Computed values

| Formula | Space group | Case | Functional | Remark | Result |
|---|---|---|---|---|---|
| niccolite (NiAs) | - | (0001) single crystal, in-plane transport perpendicular to [11$\bar{2}$0], fully diffuse surface scattering (p = 0) | r²SCAN + a Boltzmann size-effect model | not checked against measurements; its bulk resistivity comes from a calculation that missed its lab check; the lattice has imaginary phonons at 295 K in one or more functionals | line resistivity at 295 K (5 nm CD, aspect ratio 1) 36.2 uOhm cm; line resistivity at 295 K (10 nm CD, aspect ratio 1) 25.3 uOhm cm; line resistivity at 295 K (20 nm CD, aspect ratio 1) 20.0 uOhm cm |
| hexagonal RhB | - | no grain boundaries, completely diffuse surface scattering, orientation average | r²SCAN + a Boltzmann size-effect model | not checked against measurements; its bulk resistivity comes from a calculation that missed its lab check | line resistivity at 295 K (5 nm CD, aspect ratio 1) 46.0 uOhm cm; line resistivity at 295 K (10 nm CD, aspect ratio 1) 26.9 uOhm cm; line resistivity at 295 K (20 nm CD, aspect ratio 1) 17.2 uOhm cm; line resistivity at 295 K (50 nm CD, aspect ratio 1) 11.2 uOhm cm |
| SnP | I4mm | (001) top surface, current in that plane and perpendicular to [100], single crystal with fully diffuse surfaces | r²SCAN + a Boltzmann size-effect model | not checked against measurements; its bulk resistivity comes from a calculation that missed its lab check | line resistivity at 295 K (5 nm CD, aspect ratio 1) 23.6 uOhm cm; line resistivity at 295 K (10 nm CD, aspect ratio 1) 14.7 uOhm cm; line resistivity at 295 K (20 nm CD, aspect ratio 1) 10.2 uOhm cm |
| Rh3 W1 | P6$_{3}$/mmc | J ∥ [0001] on (10$\bar{1}$0), single crystal, Fuchs-Sondheimer-type diffuse surfaces with p = 0 | r²SCAN + a Boltzmann size-effect model | not checked against measurements; its bulk resistivity comes from a calculation that missed its lab check | line resistivity at 295 K (5 nm CD, aspect ratio 1) 27.3 uOhm cm; line resistivity at 295 K (10 nm CD, aspect ratio 1) 23.6 uOhm cm; line resistivity at 295 K (20 nm CD, aspect ratio 1) 21.4 uOhm cm |
| orthorhombic PdSi | - | J ∥ [010] on (100), single crystal, Fuchs-Sondheimer-type diffuse surfaces with p = 0 | r²SCAN + a Boltzmann size-effect model | not checked against measurements; its bulk resistivity comes from a calculation that missed its lab check | line resistivity at 295 K (5 nm CD, aspect ratio 1) 48.2 uOhm cm; line resistivity at 295 K (10 nm CD, aspect ratio 1) 32.5 uOhm cm; line resistivity at 295 K (20 nm CD, aspect ratio 1) 24.4 uOhm cm |
| Ni3Sb | Pmmn | (100) top surface, current along [001], single crystal with fully diffuse surfaces, with the a axis shorter than b | r²SCAN + a Boltzmann size-effect model | not checked against measurements; its bulk resistivity comes from a calculation that missed its lab check | line resistivity at 295 K (5 nm CD, aspect ratio 1) 29.4 uOhm cm; line resistivity at 295 K (10 nm CD, aspect ratio 1) 20.1 uOhm cm; line resistivity at 295 K (20 nm CD, aspect ratio 1) 15.6 uOhm cm |
| CaAg | Cmcm | (110) top surface, current in that plane and perpendicular to [001], single crystal with fully diffuse surfaces | r²SCAN + a Boltzmann size-effect model | not checked against measurements; its bulk resistivity comes from a calculation that missed its lab check | line resistivity at 295 K (5 nm CD, aspect ratio 1) 50.3 uOhm cm; line resistivity at 295 K (10 nm CD, aspect ratio 1) 32.3 uOhm cm; line resistivity at 295 K (20 nm CD, aspect ratio 1) 22.8 uOhm cm |
| L21 MgNi$_{2}$Sn | - | (110) single crystal, in-plane transport perpendicular to [1$\bar{1}$0], fully diffuse surface scattering (p = 0) | r²SCAN + a Boltzmann size-effect model | not checked against measurements; its bulk resistivity comes from a calculation that missed its lab check | line resistivity at 295 K (5 nm CD, aspect ratio 1) 27.7 uOhm cm; line resistivity at 295 K (10 nm CD, aspect ratio 1) 18.8 uOhm cm; line resistivity at 295 K (20 nm CD, aspect ratio 1) 13.8 uOhm cm |
| B2 AuZn | Pm$\bar{3}$m | J ∥ [001] on (110), single crystal, Fuchs-Sondheimer-type diffuse surfaces with p = 0 | r²SCAN + a Boltzmann size-effect model | not checked against measurements; its bulk resistivity comes from a calculation that missed its lab check; the phonons aren't converged; the lattice has imaginary phonons at 295 K in one or more functionals | line resistivity at 295 K (5 nm CD, aspect ratio 1) 27.9 uOhm cm; line resistivity at 295 K (10 nm CD, aspect ratio 1) 19.4 uOhm cm; line resistivity at 295 K (20 nm CD, aspect ratio 1) 14.9 uOhm cm |
| SrCu2Si2 | I4/mmm | (101) top surface, current along [010], single crystal with fully diffuse surfaces | r²SCAN + a Boltzmann size-effect model | not checked against measurements; its bulk resistivity comes from a calculation that missed its lab check | line resistivity at 295 K (5 nm CD, aspect ratio 1) 42.6 uOhm cm; line resistivity at 295 K (10 nm CD, aspect ratio 1) 26.7 uOhm cm; line resistivity at 295 K (20 nm CD, aspect ratio 1) 18.7 uOhm cm |
| Mo1 Pt2 | Immm | J ∥ [1$\bar{1}$0] on (111), single crystal, Fuchs-Sondheimer-type diffuse surfaces with p = 0 | PBEsol + a Boltzmann size-effect model | not checked against measurements; its bulk resistivity comes from a calculation that missed its lab check; the lattice has imaginary phonons at 295 K in one or more functionals | line resistivity at 295 K (5 nm CD, aspect ratio 1) 32.4 uOhm cm; line resistivity at 295 K (10 nm CD, aspect ratio 1) 23.4 uOhm cm; line resistivity at 295 K (20 nm CD, aspect ratio 1) 18.8 uOhm cm |
| Ga3 Ni5 | Cmmm | upper face (100), I parallel to the (100) plane and ⊥ [001], single grain, diffuse surfaces (p = 0), lattice parameters with a less than b | r²SCAN + a Boltzmann size-effect model | not checked against measurements; its bulk resistivity comes from a calculation that missed its lab check | line resistivity at 295 K (5 nm CD, aspect ratio 1) 54.9 uOhm cm; line resistivity at 295 K (10 nm CD, aspect ratio 1) 35.4 uOhm cm; line resistivity at 295 K (20 nm CD, aspect ratio 1) 25.6 uOhm cm |
| Ru2 Si1 | Pnma | J ∥ [100] on (010), single crystal, Fuchs-Sondheimer-type diffuse surfaces with p = 0 | r²SCAN + a Boltzmann size-effect model | not checked against measurements; its bulk resistivity comes from a calculation that missed its lab check | line resistivity at 295 K (5 nm CD, aspect ratio 1) 93.0 uOhm cm; line resistivity at 295 K (10 nm CD, aspect ratio 1) 74.4 uOhm cm; line resistivity at 295 K (20 nm CD, aspect ratio 1) 65.4 uOhm cm |
| L12 ZrIr3 | Pm-3m | (001) top surface, current in that plane and perpendicular to [100], single crystal with fully diffuse surfaces | r²SCAN + a Boltzmann size-effect model | not checked against measurements; its bulk resistivity comes from a calculation that missed its lab check | line resistivity at 295 K (5 nm CD, aspect ratio 1) 26.6 uOhm cm; line resistivity at 295 K (10 nm CD, aspect ratio 1) 17.9 uOhm cm; line resistivity at 295 K (20 nm CD, aspect ratio 1) 13.4 uOhm cm |
| Mg2 Ni3 Si1 | R$\bar{3}$m | no grain boundaries, completely diffuse surface scattering, orientation average | RPBE + a Boltzmann size-effect model | not checked against measurements; its bulk resistivity comes from a calculation that missed its lab check | line resistivity at 295 K (5 nm CD, aspect ratio 1) 72.4 uOhm cm; line resistivity at 295 K (10 nm CD, aspect ratio 1) 46.3 uOhm cm; line resistivity at 295 K (20 nm CD, aspect ratio 1) 32.8 uOhm cm; line resistivity at 295 K (50 nm CD, aspect ratio 1) 24.8 uOhm cm |
| Ir3 V1 | Pm$\bar{3}$m | no grain boundaries, completely diffuse surface scattering, orientation average | RPBE + a Boltzmann size-effect model | not checked against measurements; its bulk resistivity comes from a calculation that missed its lab check | line resistivity at 295 K (5 nm CD, aspect ratio 1) 34.0 uOhm cm; line resistivity at 295 K (10 nm CD, aspect ratio 1) 23.3 uOhm cm; line resistivity at 295 K (20 nm CD, aspect ratio 1) 17.8 uOhm cm; line resistivity at 295 K (50 nm CD, aspect ratio 1) 14.6 uOhm cm |
| B3 Ru2 | P6$_{3}$/mmc | J ∥ [$\bar{1}$2$\bar{1}$0] on (10$\bar{1}$0), single crystal, Fuchs-Sondheimer-type diffuse surfaces with p = 0 | r²SCAN + a Boltzmann size-effect model | not checked against measurements; its bulk resistivity comes from a calculation that missed its lab check | line resistivity at 295 K (5 nm CD, aspect ratio 1) 18.0 uOhm cm; line resistivity at 295 K (10 nm CD, aspect ratio 1) 11.4 uOhm cm; line resistivity at 295 K (20 nm CD, aspect ratio 1) 7.99 uOhm cm |
| HfIr3 | Pm-3m | (001) top surface, current in that plane and perpendicular to [100], single crystal with fully diffuse surfaces | r²SCAN + a Boltzmann size-effect model | not checked against measurements; its bulk resistivity comes from a calculation that missed its lab check | line resistivity at 295 K (5 nm CD, aspect ratio 1) 28.8 uOhm cm; line resistivity at 295 K (10 nm CD, aspect ratio 1) 19.7 uOhm cm; line resistivity at 295 K (20 nm CD, aspect ratio 1) 15.0 uOhm cm |
| MoPt | Pmma | (110) top surface, current along [001], single crystal with fully diffuse surfaces | r²SCAN + a Boltzmann size-effect model | not checked against measurements; its bulk resistivity comes from a calculation that missed its lab check | line resistivity at 295 K (5 nm CD, aspect ratio 1) 72.2 uOhm cm; line resistivity at 295 K (10 nm CD, aspect ratio 1) 52.7 uOhm cm; line resistivity at 295 K (20 nm CD, aspect ratio 1) 42.5 uOhm cm |
| Ti$_{2}$SnC MAX phase | P6$_{3}$/mmc | J ∥ [1$\bar{1}$00] on (11$\bar{2}$0), single crystal, Fuchs-Sondheimer-type diffuse surfaces with p = 0 | r²SCAN + a Boltzmann size-effect model | not checked against measurements; its bulk resistivity comes from a calculation that missed its lab check | line resistivity at 295 K (5 nm CD, aspect ratio 1) 25.7 uOhm cm; line resistivity at 295 K (10 nm CD, aspect ratio 1) 18.5 uOhm cm; line resistivity at 295 K (20 nm CD, aspect ratio 1) 14.7 uOhm cm |
| β-LiPb | Pm$\bar{3}$m | J ∥ [100] on (001), single crystal, Fuchs-Sondheimer-type diffuse surfaces with p = 0 | PBEsol + a Boltzmann size-effect model | not checked against measurements; its bulk resistivity comes from a calculation that missed its lab check; the phonons aren't converged; the lattice has imaginary phonons at 295 K in one or more functionals | line resistivity at 295 K (5 nm CD, aspect ratio 1) 20.7 uOhm cm; line resistivity at 295 K (10 nm CD, aspect ratio 1) 16.6 uOhm cm; line resistivity at 295 K (20 nm CD, aspect ratio 1) 14.6 uOhm cm |
| L12 Cu$_{3}$Au | - | no grain boundaries, completely diffuse surface scattering, orientation average | r²SCAN with spin–orbit coupling + a Boltzmann size-effect model | not checked against measurements; its bulk resistivity comes from a calculation that missed its lab check | line resistivity at 295 K (5 nm CD, aspect ratio 1) 22.9 uOhm cm; line resistivity at 295 K (10 nm CD, aspect ratio 1) 13.3 uOhm cm; line resistivity at 295 K (20 nm CD, aspect ratio 1) 8.37 uOhm cm; line resistivity at 295 K (50 nm CD, aspect ratio 1) 5.37 uOhm cm |
| ScRu2 | P63/mmc | (10-10) top surface, current in that plane and perpendicular to [-12-10], single crystal with fully diffuse surfaces | r²SCAN + a Boltzmann size-effect model | not checked against measurements; its bulk resistivity comes from a calculation that missed its lab check | line resistivity at 295 K (5 nm CD, aspect ratio 1) 53.8 uOhm cm; line resistivity at 295 K (10 nm CD, aspect ratio 1) 49.3 uOhm cm; line resistivity at 295 K (20 nm CD, aspect ratio 1) 47.0 uOhm cm |
| Ag1 Pt5 Si1 | P4/mmm | no grain boundaries, completely diffuse surface scattering, orientation average | r²SCAN with spin–orbit coupling + a Boltzmann size-effect model | not checked against measurements; its bulk resistivity comes from a calculation that missed its lab check | line resistivity at 295 K (5 nm CD, aspect ratio 1) 43.0 uOhm cm; line resistivity at 295 K (10 nm CD, aspect ratio 1) 30.7 uOhm cm; line resistivity at 295 K (20 nm CD, aspect ratio 1) 24.4 uOhm cm; line resistivity at 295 K (50 nm CD, aspect ratio 1) 20.7 uOhm cm |